{"formula": "gaseous W(N2)", "case": "name: (dinitrogen)tungsten", "xc": "binary-encounter-Bethe (BEB) theory on Hartree-Fock orbitals with an ωB97M-V threshold", "remark": "not checked against measurements; its ionization threshold is unsure; Hartree-Fock's electronic state may differ from DFT's; a ground state's spin is unsure", "peak value of the total electron ionisation cross-section Q_ion [Å²]": 8.60, "electron energy at the peak of the ionisation cross section [eV]": 65}
{"formula": "(110) face of silicon in which every outermost atom carries one hydrogen atom", "case": "reaction Si-H* + SiH3Me → Si-SiH2Me* + H2 (SiH3Me = methylsilane), 1.25 nm² surface unit cell, gas-phase pressure of 10 Pa", "xc": "transition-state theory on rev-vdW-DF2//r2SCAN+rVV10", "remark": "this method missed its lab check on sticking probabilities; a lower path may exist", "log10 of the net rate per site in s⁻¹ at 150 °C, for this reaction in the absence of competing ones": -24.7, "log10 of the net rate per site in s⁻¹ at 250 °C, for this reaction in the absence of competing ones": -19.7, "log10 of the net rate per site in s⁻¹ at 350 °C, for this reaction in the absence of competing ones": -16.2, "log10 of the net rate per site in s⁻¹ at 450 °C, for this reaction in the absence of competing ones": -13.7}
{"formula": "[Hf(CO3)(OH)2(H2O)3] in aqueous solution", "case": "pentagonal bipyramidal, singlet, ligand bound by 2 O; ligand, in any protonation state: carbonate", "xc": "ωB97M-V/SMD//B3LYP-D4 with no outer waters", "partial charge on Hf from IAO population analysis [e]": 1.72, "partial charge of the coordinated CO3 group in the intrinsic atomic orbital basis [e]": -1.35, "IAO group charge averaged over the water ligands [e]": 0.20, "IAO group charge averaged over the hydroxide ligands [e]": -0.48, "maximum hydrogen IAO charge [e]": 0.442}
{"formula": "dissociative electron ionisation of an isolated RuBr(CO)4 molecule giving neutral Ru(CO)4, Br⁺ and 2 outgoing electrons", "xc": "r2SCAN-D4//ωB97X-D3(BJ)", "remark": "not checked against measurements", "minimum energy thermochemically required for the reaction at 0 K [eV]": 14.28}
{"formula": "Be-alloyed rock-salt MgO containing 2 Be in place of Mg per 16 formula units", "case": "single SQS realization, lattice and atoms fully relaxed at zero pressure, Cm, axes apc ≤ bpc ≤ cpc", "xc": "PBEsol", "remark": "not checked against measurements; includes local shifts around the defects", "average polar displacement of Mg along a [Å]": 0.027, "site-averaged Mg polar displacement δb [Å]": 0.027, "average polar displacement of Mg along c [Å]": 0.012, "ionic polarization P_ion (nominal charges) [μC/cm²]": 19.2}
{"formula": "vacant O site near the boundary between non-crystalline SiO2 and non-crystalline InGaZnO4", "case": "5.9 Å into the amorphous SiO2 from interface 2, total charge 0, reaction: Si-Si + H2O → Si-OH + H-Si", "xc": "r2SCAN + harmonic transition-state theory", "remark": "one path at one site in one model; only H's modes are counted; no tunnelling; not checked against measurements", "KIE (kH/kD) of the forward reaction at 125 °C": 4.2, "KIE (kH/kD) of the forward reaction at 400 °C": 2.5, "reverse-rate isotope ratio, H over D, at T = 125 °C": 2.3, "reverse-rate isotope ratio, H over D, at T = 400 °C": 1.8}
{"formula": "freestanding 1T-SnSe2 monolayer with one Ti adatom", "xc": "HSE06", "stable defect charge q (EF = midgap) [e]": 1, "highest stable charge state [e]": 2, "most negative thermodynamically stable charge [e]": 0.00}
{"formula": "h-BN on monolayer MoS2", "case": "mean line of the regular B atoms inside the h-BN in a stack", "xc": "PBEsol ΔSCF on HSE06+D3(BJ) geometries", "remark": "one small model of the interface", "core-level B 1s binding energy (from the valence band maximum of monolayer MoS2, calibrated to one measured line) [eV]": 189.47}
{"formula": "beta-gallia", "sg": "C2/m", "case": "oxygen-hydrogen pair (O_i–H_i), most stable geometry for each charge state", "xc": "r2SCAN", "remark": "not checked against measurements", "lowest principal value of the defect elastic dipole, q = +1, Fermi energy at the valence-band maximum (expansion positive) [eV]": 7.7, "intermediate principal value of the elastic dipole tensor (positive = expansive) for charge state +1, Fermi level at the VBM [eV]": 11.0, "maximum eigenvalue of the elastic dipole tensor Pij for q = +1 and EF = E_VBM (positive = expansive) [eV]": 19.1}
{"formula": "amorphous In-Ga-Zn-O (In:Ga:Zn = 3:1:1)", "case": "Zn atom (bonded to 3 O; to 4 O without the defect; 2.67 Å from the defect) at an O vacancy holding two H (charge +2; as one H on metal and a hydroxyl; the missing O was bonded to 2 In and 2 Zn; nearest metals In at 2.0 Å, Zn at 2.2 Å, In at 2.4 Å, Zn at 2.7 Å and Zn at 3.1 Å)", "xc": "HSE06 on r2SCAN geometries", "remark": "such values missed their lab check; a learned potential made the glass", "⁶⁷Zn NMR quadrupolar coupling parameter C_Q [MHz]": 51.5}
{"formula": "the gas-phase dissociative electron attachment e⁻ + AlMe2Cl → AlMe2⁻ + Cl", "xc": "PBE0-D3(BJ)//ωB97X-D3(BJ)", "remark": "not checked against measurements", "minimum energy thermochemically required for the reaction at 0 K [eV]": 4.38}
{"formula": "Al2O3 glass", "case": "one Ne atom, saddle point at a single cell's diffusion bottleneck, in an Al6O6 ring, centered 0.68 Å from the closest atom of the guest-free glass, closest contact d(Ne–O) = 2.17 Å", "xc": "r2SCAN+rVV10", "remark": "a learned potential made the glass; bonds of the glass change", "harmonic vibrational frequency of the guest's highest mode with the glass atoms frozen [cm^-1]": 420, "2nd highest harmonic eigenfrequency of the guest with the glass immobilised [cm^-1]": 260}
{"formula": "rutile SnO2", "sg": "P42/mnm", "case": "vacancy on Sn's site, charge -4, no free-carrier scattering, 1e20 defects/cm³", "xc": "HSE06 (partly with r2SCAN force constants) + T-matrix and Boltzmann transport", "remark": "the same calculation in r2SCAN missed its lab check on dopants that give free carriers; the defect's scattering is probably a little low; the change in the bonds probably reaches beyond the atoms calculated; a lower structure may have been missed; this charge state may not be the stable one", "mean phonon-defect scattering rate τ⁻¹ at a frequency of 1.5 THz [ns⁻¹]": 8.0, "mean phonon-defect scattering rate τ⁻¹ at a frequency of 2 THz [ns⁻¹]": 32, "mean phonon-defect scattering rate τ⁻¹ at a frequency of 3 THz [ns⁻¹]": 130, "mean phonon-defect scattering rate τ⁻¹ at a frequency of 4 THz [ns⁻¹]": 140, "mean phonon-defect scattering rate τ⁻¹ at a frequency of 6 THz [ns⁻¹]": 240, "mean phonon-defect scattering rate τ⁻¹ at a frequency of 8 THz [ns⁻¹]": 140}
{"formula": "an extra Al atom in amorphous SiOCN with 11% H", "case": "charge 0, mean over cells", "xc": "HSE06 on r2SCAN geometries", "remark": "not checked against measurements; the glass is a bond-switching model; a lower path may be missing", "barrier to diffuse 10 Å from its lowest-energy site [eV]": 2.92}
{"formula": "gas-phase reaction Nb(NtBu)Me3 → Nb(NtBu)Me2 + Me", "xc": "a collision-limit estimate on CCSD(T)//PBE0-D3(BJ)", "remark": "not checked against measurements", "upper bound on log10(k∞/s⁻¹) at 200 °C": -15.0, "upper bound on log10(k∞/s⁻¹) at 300 °C": -9.2, "upper bound on log10(k∞/s⁻¹) at 400 °C": -5.0}
{"formula": "amorphous Ga-Zn oxide (Ga:Zn = 1:5)", "case": "O atom (bonded to 1 Ga and 2 Zn; to 4 Zn without the defect; 2.62 Å from the defect) at an O vacancy holding one H (charge +1; as H on metal; the missing O was bonded to 2 Ga and 1 Zn; nearest metals Ga at 1.7 Å, Zn at 1.8 Å, Ga at 3.0 Å, Zn at 3.5 Å and Zn at 3.5 Å)", "xc": "HSE06 on r2SCAN geometries", "remark": "such values missed their lab check; a learned potential made the glass; includes a lasting rearrangement of the glass", "¹⁷O quadrupole coupling C_Q (eQV_zz/h) [MHz]": 4.72}
{"formula": "cubic wolfram", "sg": "Im-3m", "case": "free-standing 1.04 nm diameter [110] nanowire, resolved by projection on spheres around the atoms, axial current, 300 K, 24 atoms in the 1D unit cell", "xc": "r2SCAN", "remark": "magnetic here, unlike the bulk, perhaps spuriously", "relative contribution of under-coordinated atoms to the ballistic conductance [%]": 85.0}
{"formula": "zinc-blende gallium(III) antimonide", "case": "substitutional boron on the antimony site, q = -2, without phonon-carrier scattering", "xc": "PBEsol (partly with r2SCAN force constants) + T-matrix and Boltzmann transport", "remark": "the same calculation in r2SCAN missed its lab check on dopants that give free carriers; the defect's scattering is probably a little low; the host's gap nearly or wholly closes in this functional", "lattice thermal conductivity (LTC) with 1 × 10^17 defects/cm^3 at T = 300 K [W/m-K]": 29.9, "phonon thermal conductivity at 300 K and a defect density of 1 × 10¹⁸ cm⁻³ [W/m-K]": 29.7, "300 K lattice thermal conductivity at a defect density of 1E19 cm-3 [W/m-K]": 27.8, "lattice thermal conductivity (LTC) with 1 × 10^20 defects/cm^3 at T = 300 K [W/m-K]": 18.8, "phononic thermal conductivity at 300 K with 1 × 10²¹ defects per cubic centimetre [W/m-K]": 7.95}
{"formula": "the reaction CH3CH2CH2C* → CH3CH2CHC* + H* on Si-terminated Mo3Si(110)", "xc": "harmonic transition-state theory on r2SCAN+rVV10//rev-vdW-DF2", "remark": "the same calculation in rev-vdW-DF2 missed its lab check on barriers", "log10(k1/s⁻¹), forward step, T = 200 °C": 8.9, "log10(k1/s⁻¹), forward step, T = 300 °C": 9.6, "log10(k1/s⁻¹), forward step, T = 400 °C": 10.1, "log10 kb (s⁻¹ per site, unit coverages) at 300 °C": 10.8}
{"formula": "SiO2 glass", "case": "reaction Si-O + CH3OH → Si-OCH3 + H-O of one molecule with one Si-O bond, at the saddle point for breaking a typical 1.61 Å bond between the Si under attack (4 O neighbors) and the leaving O (2 Si neighbors, bond angle 158°)", "xc": "r2SCAN+rVV10", "remark": "a learned potential made the glass", "net charge on the attacked Si by Bader partitioning [e]": 3.24, "q_Bader(leaving O) [e]": -1.50, "net atomic charge of the molecule's O from Bader analysis [e]": -1.36, "net Bader charge on the transferring H [e]": 0.68}
{"formula": "polar orthorhombic Hf0.5Zr0.5O2 with both Ge substitution (3.12% of cation sites) and uncompensated O-site vacancies (3.12% of O sites)", "case": "zero external stress, one Zr16Hf15GeO62 SQS supercell, one domain, index 1 for the long axis and 3 for the polar axis, pointing along P relative to fluorite", "xc": "r2SCAN+rVV10", "clamped-ion piezoelectric coefficient e33 [C m⁻²]": 0.64, "internal-strain contribution to the piezoelectric constant e33 [C m⁻²]": -2.18, "elastic constant C33 without internal-strain relaxation [GPa]": 421}
{"formula": "an intermediate of the gas-phase silylation Pt(MeCp)(CH3)3 + SiH2Cl2 → Pt(SiHCl2)(MeCp)(CH3)2 + CH4", "case": "singlet, whose only reacting bonds are the old Pt-C and the new Pt-Si", "xc": "PW6B95-D3(BJ)//ωB97X-D3(BJ)", "remark": "not checked against measurements", "enthalpy change from the free reactants at 298 K [kJ/mol]": 93.4}
{"formula": "an isolated pair of neutral B and Pd atoms", "case": "lowest electronic state found, classical scattering by the repulsive part of the potential, by centre-of-mass energy", "xc": "scalar-relativistic r2SCAN", "remark": "not checked against measurements", "cross section for momentum transfer at an energy of 100 eV [Å²]": 2.27, "cross section for momentum transfer at an energy of 300 eV [Å²]": 1.37, "cross section for momentum transfer at an energy of 1000 eV [Å²]": 0.631, "cross section for momentum transfer at an energy of 3000 eV [Å²]": 0.273}
{"formula": "gas-phase abstraction Ir(acac)(cod) + H → Ir(cyclo[CH2CH2CHCHCH2CHCHCH])(acac) + H2", "case": "acac: acetylacetonate, cod: 1,5-cyclooctadiene", "xc": "PBE0-D3(BJ)//ωB97X-D3(BJ)", "remark": "the same calculation in ωB97M-V missed its lab check on activation energies", "enthalpy of the doublet transition state relative to the separated reactants at 298 K [kJ/mol]": 2.5}
{"formula": "GaN (wurtzite), Be content 8.33% and Sn content 8.33% of cation sites", "case": "zero stress, single Ga40Be4Sn4N48 SQS, monodomain state", "xc": "r2SCAN+rVV10", "remark": "not checked against measurements", "piezoelectric tensor element e33 [C m⁻²]": 0.82, "piezoelectric tensor element e31 [C m⁻²]": -0.45, "piezoelectric tensor element e15 [C m⁻²]": -0.30, "substrate-clamped piezoelectric coefficient (e31,f) [C m⁻²]": -0.65}
{"formula": "gaseous CoCl(OH)", "case": "name: chloro(hydroxo)cobalt", "xc": "CCSD(T)//ωB97X-D3(BJ)", "remark": "not checked against measurements", "IP_vert [eV]": 10.27, "adiabatic ionization potential [eV]": 10.00}
{"formula": "an isolated pair of neutral H and As atoms", "case": "lowest electronic state found, head-on collision, by centre-of-mass energy", "xc": "scalar-relativistic MP2", "remark": "not checked against measurements", "distance of closest approach r0 at E = 1 eV [Å]": 1.080, "distance of closest approach r0 at E = 3 eV [Å]": 1.010, "distance of closest approach r0 at E = 10 eV [Å]": 0.866, "distance of closest approach r0 at E = 30 eV [Å]": 0.681, "distance of closest approach r0 at E = 100 eV [Å]": 0.4544, "distance of closest approach r0 at E = 300 eV [Å]": 0.2919}
{"formula": "AlH2(EtCp) adsorbed on Al/Ir-terminated IrAl(110)", "xc": "optB88-vdW//rev-vdW-DF2", "remark": "the same calculation in rev-vdW-DF2 missed its lab check on binding energies; a bond is so stretched that an adsorbate may be little more than its pieces; a pose with a barely broken bond is lower; some starts fell apart, so it may be short-lived", "harmonic Gibbs free energy of adsorption at 10 Pa and 200 °C [eV]": -1.84, "harmonic Gibbs free energy of adsorption at 10 Pa and 300 °C [eV]": -1.55, "harmonic Gibbs free energy of adsorption at 10 Pa and 400 °C [eV]": -1.27}
{"formula": "H loss from cyclo[C(CH2CH3)CH2CH2CH2CH2CH2]* to the surface, giving cyclo[C(CH2CH3)CH2CH2CH2CH2CH]* + H*, on Mo(321)", "xc": "rev-vdW-DF2", "remark": "this method missed its lab check", "activation barrier relative to the adsorbed reactant [eV]": 0.20}
{"formula": "attack of aqueous OH⁻, accompanied by N(CH3)4⁺, that breaks the Ge–Ge bond of the Ge cluster model GeH2(GeH3)-GeH3", "case": "3 extra explicit H2O, [preassociated etchant] = 1 M, direct route, no adduct", "xc": "ωB97M-V/SMD//B3LYP-D4", "remark": "this method missed its lab check; ωB97M-V's barriers for Ge and SiGe are far above those from measured etch rates", "overall free-energy barrier ΔG‡ (25 °C, largest climb from the reactants or any earlier minimum) [kJ/mol]": 100.5, "log10 of the reaction rate per bond in 1/s from the Eyring equation at 25 °C with the preassociated etchant complex at 1 M": -4.8}
{"formula": "free-standing (100) film of 5 cation layers cut from body-centred tetragonal (P42/mnm) ZnO", "case": "indices in the a, b, c = 5.5, 5.5, 3.3 Å setting, adsorbate-free", "xc": "r2SCAN+rVV10", "remark": "the same calculation in HSE06 missed its lab check; the k-mesh can miss a band edge", "ionization energy from the bulk VBM averaged over both surfaces [eV]": 6.06}
{"formula": "sinoite (disilicon dinitride oxide)", "case": "substitutional calcium on the silicon site", "xc": "HSE06", "remark": "the host's gap may be too narrow", "charge-state transition level (-/2-) referenced to the VBM [eV]": 2.29, "charge-state transition level (-/2-) under the CBM [eV]": 4.31}